Calculated properties

gaseous BMe2(NEt2), name: (diethylamino)dimethylborane by G0W0@ωB97X-D3(BJ)//ωB97X-D3(BJ) => EB of occupied level 1 (numbered from the HOMO, degenerate levels grouped) 9.1 eV, EB of occupied level 2 (numbered from the HOMO, degenerate levels grouped) 10.7 eV, EB of occupied level 3 (numbered from the HOMO, degenerate levels grouped) 11.8 eV, EB of occupied level 4 (numbered from the HOMO, degenerate levels grouped) 12.4 eV, EB of occupied level 5 (numbered from the HOMO, degenerate levels grouped) 12.7 eV, EB of occupied level 6 (numbered from the HOMO, degenerate levels grouped) 13.2 eV
(101)-oriented alpha-cristobalite SiO2 with 4.9 Q3 Si-OH surface sites per nm², band of the O-H stretch of hydrogen-bonded OH bonded to Si (one mode per cell) at the reacting site after the step O-SiMe3* + MoO2Cl2 → O-MoO2Cl* + SiMe3Cl (earlier: SiMe3(NMe2) binds at O-H and loses NMe2 as HNMe2), 1.6 nm² cell by r2SCAN+rVV10 (remark: such values missed their lab check in r2SCAN+rVV10; the product may have lower forms) => harmonic wavenumber 3563 cm-1, ω_harm (D in place of H) 2597 cm-1
CH2OH* dissociation to CHOH* + H* at the (100) surface of iridium by rev-vdW-DF2 (remark: not checked against measurements) => ΔrE for separately adsorbed species -0.57 eV
amorphous 10:1:1 indium-gallium-zinc oxide, O atom (bonded to 4 In; 3.19 Å from the defect) at an O vacancy (charge 0; the missing O was bonded to 4 In; nearest metals In at 1.4 Å, In at 2.1 Å, In at 2.2 Å, In at 2.5 Å and In at 3.8 Å) by DFT-r2SCAN (remark: not checked against measurements; a learned potential made the glass; it may ionize in a larger cell; with the core hole its sign may differ) => O 1s XPS binding energy shift (initial-state approximation) referenced to the mean of all O sites in the defect-free film 0.03 eV, initial-state contribution to the O 1s binding energy shift, referenced to the same atom with no defect present -0.01 eV
(110)-oriented silicon in which every top surface atom carries one H atom, etch step (*Si)(*SiH)Si(OH)2 + H2O(g) + H2O(g) → (*Si)Si(OH)3 + *SiH2 + H2O(g) (H2O breaking the Si-Si chain bond, with a second H2O as the proton's relay; once the site has reacted with 1 H2O), 1.25 nm² cell by transition-state theory on RPBE//r2SCAN+rVV10 (remark: r2SCAN+rVV10 missed its lab check on barriers) => log10 of the elementary-step rate constant in s⁻¹ from the adsorbed state at T = 25 °C -26.2, log10 of the elementary-step rate constant in s⁻¹ from the adsorbed state at T = 250 °C -10.2, log10 of the elementary-step rate constant in s⁻¹ from the adsorbed state at T = 600 °C -1.7
β-Si3N4(0001) carrying 6.0 Si–H/nm² and 6.0 NH/nm², one impact of a neutral 25 eV Ar atom, incident along the normal, on a line that passes 0.10 Å from H 0.6 Å above the top and 0.53 Å from N 0.2 Å below the top, slab at 0 K, depths below the host's highest atom, negative above it by r2SCAN molecular dynamics (remark: one trajectory, not a mean) => projectile nearest-neighbour distance after 1.2 fs 2.94 Å, projectile nearest-neighbour distance after 7.1 fs 2.30 Å, projectile nearest-neighbour distance after 13 fs 1.70 Å, projectile nearest-neighbour distance after 19.8 fs 1.48 Å, projectile nearest-neighbour distance after 26.2 fs 1.82 Å, projectile nearest-neighbour distance after 28.6 fs 1.81 Å
GaN capped with Si3N4 on its polar surfaces, Si atom (bonded to 4 N at 1.66 to 1.76 Å; 3.4 Å from the defect's centre; 3.3 Å into the amorphous Si3N4 from the interface at the N face (000-1) of GaN) at an N vacancy (charge -1; 4.0 Å into the amorphous Si3N4 from the interface at the N face (000-1) of GaN) in a stack by HSE06 ΔSCF (remark: atoms' shifts narrowly missed their lab check; one small model of the interface; a bond of the stack has broken; the frozen core made Si's shifts 12% too large in test molecules) => ΔBE (Si 2p, same atom, with defect minus without) -0.32 eV
bilayer of SnSSe (Se-Sn-S from the bottom) on SnSe2 in AbC BaC stacking, sites lettered from the bottom, anions in capitals, strained to a common lattice by optB86b-vdW (remark: not checked against measurements) => E_VBM − E_vac (top side) -6.347 eV, EC − E_vac,top -5.809 eV
amorphous oxide of In and Ga in the atomic ratio 1:1, O atom (bonded to 2 In and 1 Ga; 2.98 Å from the defect) at an O vacancy (charge +2; the missing O was bonded to 1 In and 2 Ga; nearest metals Ga at 2.1 Å, In at 2.3 Å, Ga at 2.4 Å, Ga at 3.0 Å and In at 3.5 Å) by LAK on r2SCAN geometries (remark: such values missed their lab check; a learned potential made the glass) => oxygen-17 quadrupolar coupling C_Q 5.00 MHz
OsAl [Pm-3m, No. 221], Y diffusing by the vacancy mechanism, on Al's site, paired with a vacancy of Al by RPBE on r2SCAN geometries (remark: not checked against measurements; in the lowest pair an atom of Os has filled the Al vacancy and left its own site empty) => Eb(solute–vacancy), with Eb > 0 for attraction 0.66 eV
elementary step AlH(CH3)2Cl* + NiCl* → AlH(CH3)Cl* + Ni(CH3)Cl* on Al-terminated NiAl(100) by optB88-vdW//rev-vdW-DF2 (remark: the same calculation in rev-vdW-DF2 missed its lab check; a bond is so stretched that an adsorbate may be little more than its pieces) => energy barrier measured from the isolated adsorbed reactants 0.55 eV
a single Mo adatom on Al(111) with Zr in a quarter of its top layer by transition-state theory on r2SCAN+rVV10 (remark: not checked against measurements; the adatom is metastable, as it's lower once it enters or rearranges the surface; functionals disagree on its spin; the added element's arrangement is assumed; only a scale, as the barrier is under 3 kT) => adatom hop rate per path along the easy diffusion direction at 250 °C 1.5e+11 s⁻¹, adatom hop rate per path along the easy diffusion direction at 400 °C 2.8e+11 s⁻¹
interstitial C at the coincidence interface of Al-terminated θ-CuAl2(001) with TiN(001), one solute atom per 0.72 nm², matched at 1:4 surface cells, rotated by 0°, TiN strained by 0.3% and 0.3% by DFT-PBEsol (remark: the same calculation in r2SCAN missed its lab check; an idealized interface, with no sites tried inside the TiN) => change in ideal work of separation per segregant atom, Rice-Wang thermodynamic model, segregant on the TiN fracture surface (negative if embrittling) 1.02 eV
NbN [Fm-3m], in shear on (110) along [001], other stresses relaxed by DFT-r2SCAN (remark: in r2SCAN the structure is unstable, or nearly so, even before it's strained) => E_strain at shear strain γ = 35% 295.1 meV per atom, E_strain at shear strain γ = 38.5% 382.4 meV per atom, E_strain at shear strain γ = 42% 489.8 meV per atom, E_strain at shear strain γ = 45.5% 619.6 meV per atom, E_strain at shear strain γ = 47.2% 693.1 meV per atom, E_strain at shear strain γ = 48.1% 734.2 meV per atom
β-gallium sesquioxide, (Li_Ga–S_O) defect complex, charge +1, spin 1/2, on the Ga site with 4 O at a mean 1.84 Å and the O site with 3 Ga at a mean 1.91 Å, about C1 symmetry, nucleus: Ga with 4 O at 1.81 to 1.94 Å, 2.94 Å from the atom with the most spin by DD-PBE0 on HSE06 geometries (remark: this charge is never the stable one; the isotropic part lacks core polarization) => A_iso(⁶⁹Ga) 19.2 MHz, ⁶⁹Ga anisotropic hyperfine parameter b (A∥ = a + 2b) 2.87 MHz
the reaction Al(CH3CH(CH2)CH3)3* → Al(CH3CH(CH2)CH3)2* + CH3CH(CH2)CH3* on Al-terminated RuAl(100) precovered with 1.9 Me-amd per nm², 1.61 nm² cell, Me-amd: N,N'-dimethylacetamidinate by RPBE//rev-vdW-DF2 (remark: the barrier may be far too high, as the path may not begin at the reactant's lowest pose; the saddle has no imaginary mode on a rigid slab; the clean surface was searched harder than the layer) => ΔEa,app (covered − clean), with gas-phase reference states 1.59 eV